Calculated properties

When Si4GeC2Sn (space group Cm) is calculated with LDA (remark: doubtful: it includes the strain energy of another functional's geometry), the energy relative to the Pm ordering with 71% unlike pairs is 109.2 meV/atom.